Formula, Symmetry, System, Method, Result, experiment
rhombohedral Hf2Cr3Al, No. 166, "germanium-for-aluminum substitution (GeAl), 1-in-4 replacement", AM05, mean density of states in a window of roughly ±0.4 eV centred on EF 1.101 states/eV per atom, -
rhombohedral SrMg4AgZn2, No. 166, -, rVV10, mean density of states in a window of roughly ±0.4 eV centred on EF 0.434 states/eV per atom, -
YCuZn, P31m, "Li substituting for Zn, 1 in 9", HSE06, mean density of states in a window of roughly ±0.4 eV centred on EF 0.588 states/eV per atom, -
TiV5Mo2, I4/mmm, -, HSE06, mean density of states in a window of roughly ±0.4 eV centred on EF 1.107 states/eV per atom, -
tetragonal Pd2CoNiSn8, No. 139, -, mBEEF, mean density of states in a window of roughly ±0.4 eV centred on EF 0.401 states/eV per atom, -
Y2RuCoSi2, P-4m2, -, HSE06, mean density of states in a window of roughly ±0.4 eV centred on EF 0.375 states/eV per atom, -
Pd5CuAs, P4/mmm, "neutral Cu-on-Pd antisite (12-fold site), 28-atom cell", PBEsol, mean density of states in a window of roughly ±0.4 eV centred on EF 0.566 states/eV per atom, -
auricupride (AuCu3), -, -, WC, mean density of states in a window of roughly ±0.4 eV centred on EF 0.297 states/eV per atom, -
hexagonal FePt3, No. 194, -, PBEsol, mean density of states in a window of roughly ±0.4 eV centred on EF 1.026 states/eV per atom; maximum local spin moment 3.193 Bohr magnetons, FePt3 (Pm-3m): ordered moment = 3.3 μB (for Fe)
tetragonal MgPd5Ga, No. 123, "neutral missing palladium atom (VPd) (11-fold site), 28-atom simulation cell", HSE06, mean density of states in a window of roughly ±0.4 eV centred on EF 0.283 states/eV per atom, -
La4Pt3Au, Pmm2, "neutral Au-on-Pt antisite (site 3 of 3), 32-atom cell", PBEsol, mean density of states in a window of roughly ±0.4 eV centred on EF 0.756 states/eV per atom, -
tetragonal LaPd4Se2, No. 136, "barium-for-lanthanum substitution (BaLa), 1-in-4 replacement", HISS, mean density of states in a window of roughly ±0.4 eV centred on EF 0.358 states/eV per atom, -
Au4Sn2Sb, P21/m, "Ga substituting for Au (7-fold site), 1 in 16", r2SCAN, mean density of states in a window of roughly ±0.4 eV centred on EF 0.421 states/eV per atom, -
B11 TiAg, No. 129, -, MS1, mean density of states in a window of roughly ±0.4 eV centred on EF 0.512 states/eV per atom, -
CdSn4Te5, I4/mmm, "neutral Cd-on-Te antisite (next to 4 Cd and 2 Sn), 50-atom cell", HSE03, mean density of states in a window of roughly ±0.4 eV centred on EF 0.171 states/eV per atom, -
B20 NiSi, P213, "Sn substituting for Si, 6.25% Sn", LDA, mean density of states in a window of roughly ±0.4 eV centred on EF 0.361 states/eV per atom, -